Computed values

DFT (r2SCAN) gives Sc4SnSe3 (space group I4/mmm) a reflectance (450 nm) of 38 %, a reflectance (550 nm) of 38 %, a reflectance (633 nm) of 37 % and a reflectance (650 nm) of 37 %.

r²SCAN+U+rVV10 gives Ni(BF4)2 (space group C2/c) a quadrupole coupling size (B) of 0.826 MHz and a highest NQR line (B) of 0.414 MHz.

DFT (r2SCAN) gives Mg8Pd2Au (space group C2/m) a nearest neighbours (Mg–Pd) of 2.68 Å and a nearest neighbours (Mg–Au) of 2.75 Å.

DFT (r2SCAN) predicts that Pd5PtAu6 (space group Immm) has a mean Bader charge (Pd) of 0.08 e, a mean Bader charge (Pt) of -0.12 e and a mean Bader charge (Au) of -0.05 e.

DFT (r2SCAN) predicts that Ca2IrSi2 (space group P4/mbm) has an interband ε2 (0.5 eV) of 11, an interband ε2 (0.75 eV) of 7.6, an interband ε2 (1 eV) of 19, an interband ε2 (1.25 eV) of 20, an interband ε2 (1.5 eV) of 11 and an interband ε2 (2 eV) of 13.

r²SCAN+rVV10 gives C15H12N4OS (space group P-1) an electron density of states mass of 4.3 m_e, an effective density of conduction states at 300 K of 2.2e+20 per cm³, a distance to the next conduction band of 0.02 eV, a hole mass of 6.9 m_e, a hole density of states mass of 8.2 m_e and an effective density of valence states at 300 K of 5.9e+20 per cm³.

r²SCAN+rVV10 predicts that La2YBi3 (space group Immm) (remark: metallic, and in good metals electrons carry most of the heat) has a bulk over shear modulus of 1.72, a longitudinal sound speed of 3.51 km/s, a transverse sound speed of 2.01 km/s, a mean sound speed of 2.23 km/s, a Debye temperature of 204 K and a minimum lattice thermal conductivity of 0.39 W/(m K).

r²SCAN shifted to the HSE06 gap gives AgPt2Se3 (space group P-3m1) a refractive index at long wavelengths of 4.56, an electronic permittivity of 20.8, a refractive index at 589 nm of 3.75, a birefringence at long wavelengths of 1.116, a birefringence at 589 nm of 0.442 and an onset of direct absorption at 1 per μm of 0.96 eV.

DFT (r2SCAN) gives V4ZnSnC2 (space group P-6m2) a volume of 12.7 Å³/atom.

r²SCAN+U predicts that ferric titanate (Fe2TiO5) (space group C2/c) has a mean Bader charge (Fe) of 1.92 e, a mean Bader charge (Ti) of 2.41 e and a mean Bader charge (O) of -1.25 e.

r²SCAN+rVV10 gives Ca2SnAs2 (space group P4/mbm) a plasma frequency of 3.12 eV, a rms Fermi velocity of 3.65 ×10⁵ m/s, a resistivity times mean free path of 22.4 ×10⁻¹⁶ Ω m², a lowest plasma frequency of 2.84 eV, a highest plasma frequency of 3.26 eV and a resistivity times mean free path along best axis of 19.9 ×10⁻¹⁶ Ω m².

DFT (r2SCAN) gives Y3Pt7Au2 (space group R-3m) a volume of 18.7 Å³/atom.